First-principles data

1. MgTe (P63/mmc), at 4 GPa: DFT-PBEsol 50th-percentile optical transition energy 4.913 eV
2. O3-NaScO2 (R-3m), +2.25% shear strain between [0001] and [1-100]: DFT-r2SCAN 50th-percentile optical transition energy 8.741 eV, strain energy per atom 1.049 meV atom⁻¹, τ 1.311 GPa
3. SiC2N4 (Pn-3m), ε_biax = +2.4% in the (111) plane: G0W0+BSE (remark: doubtful: the result may have an error that comes from the set-up or the analysis) 50th-percentile optical transition energy 8.091 eV
4. Rb2TlPO4 (Imm2), in the K2TlPO4 lattice: DFT-PBEsol 50th-percentile optical transition energy 9.323 eV
5. Ba4O2TeSe (Amm2), in the Sr4O2TeSe lattice: DFT-PBEsol 50th-percentile optical transition energy 5.589 eV
6. N (P63/mmc): r²SCAN+rVV10 50th-percentile optical transition energy 12.12 eV
7. MgAl2O4 spinel, +1.5% axial strain along [111] at fixed cross-section: DFT-r2SCAN 50th-percentile optical transition energy 13.74 eV, strain energy per atom 2.477 meV atom⁻¹, tension-positive uniaxial stress 6.042 GPa
8. hexagonal LiO (P63/mmc), -0.75% [1-100] uniaxial strain: TASK 50th-percentile optical transition energy 12.71 eV
9. La2Ti2O5Se2 (I4/mmm): DFT-PBEsol 50th-percentile optical transition energy 4.718 eV
10. Mg2HgZnS4 (Cm), ε_biax = -3% in the (010) plane: DFT-r2SCAN 50th-percentile optical transition energy 6.705 eV, strain energy per atom 13.30 meV atom⁻¹, mean in-plane stress σ_∥ (positive = tensile) -3.056 GPa
11. orthorhombic CsPbBr3, -0.8% [010] uniaxial strain: MGGAC 50th-percentile optical transition energy 7.143 eV
12. MgCdSe2 (Amm2), +0.5% biaxial strain in the (100) plane: SOGGA 50th-percentile optical transition energy 5.292 eV, strain energy per atom 0.052 meV atom⁻¹, mean in-plane stress σ_∥ (positive = tensile) 0.164 GPa